Q: What does scalar-relativistic r2SCAN give for an isolated neutral Be–Rh atom pair (b = 0 trajectory on the lowest electronic state found, as a function of relative translational energy) (remark: not checked against measurements)?
A: The minimum internuclear distance at a collision energy of 1 eV is 1.410 Å, the minimum internuclear distance at a collision energy of 3 eV is 1.335 Å, the minimum internuclear distance at a collision energy of 10 eV is 1.177 Å, the minimum internuclear distance at a collision energy of 30 eV is 0.978 Å, the minimum internuclear distance at a collision energy of 100 eV is 0.751 Å and the minimum internuclear distance at a collision energy of 300 eV is 0.544 Å.

Q: What does a collision-limit estimate on r2SCAN-D4//PBE0-D3(BJ) give for the gas-phase reaction [InCl3]2 → 2 InCl3 (remark: not checked against measurements)?
A: The upper-limit estimate of log10(k_∞ / s⁻¹) at T = 200 °C is 4.4, the upper-limit estimate of log10(k_∞ / s⁻¹) at T = 300 °C is 6.9 and the upper-limit estimate of log10(k_∞ / s⁻¹) at T = 400 °C is 8.6.